Crystal & Symmetry & System & Method & Result \\
\hline
CaPtAs & P-6m2 & (11-20) surface, 4.2 Å film & r2SCAN+SOC & WF 3.74 eV \\
Pb$_{4}$CdS$_{5}$(100) slab & Immm, orthorhombic & 8.2 Å film & HSE12s & E$_{vac}$ − E$_{VBM}$ 5.15 eV \\
RhNiAl$_{2}$(110) slab & Fm-3m, cubic & 4.1 Å film & r²SCAN & density of states within about 0.2 eV of the Fermi energy 0.558 states/eV per atom \\
InSnSe$_{3}$ & P-31m, trigonal & nanosheet, 1 layer & rVV10 & EA 5.15 eV \\
YIrBi(10-10) slab & P-62m, hexagonal & 6.6 Å film & r2SCAN+SOC & density of states within about 0.2 eV of the Fermi energy 0.575 states/eV per atom \\
Ba$_{6}$RhSb$_{2}$ & P31m, trigonal & neutral interstitial N atom, 27-atom cell & HSE06 & density of states within about 0.4 eV of the Fermi energy 0.636 states/eV per atom \\
Ni$_{6}$BSn$_{2}$(111) slab & Fm-3m, cubic & 13.0 Å film & PBEsol & density of states within about 0.2 eV of the Fermi energy 0.685 states/eV per atom \\
Cs3Bi2 & C2/c & Sn substituting for Bi, 12.5% Sn & PBEsol & density of states within about 0.4 eV of the Fermi energy 0.842 states/eV per atom \\